Simulation summary

When C4H6N14Ni in P-1, no. 2 is calculated with r²SCAN+rVV10 shifted to the HSE06 gap, the index of refraction at 589 nm along a principal axis tilted 31° from b is 1.69, the principal refractive index at 589 nm (30° from a) is 1.88 and the n (λ = 589 nm, E at 25° to c) is 2.02.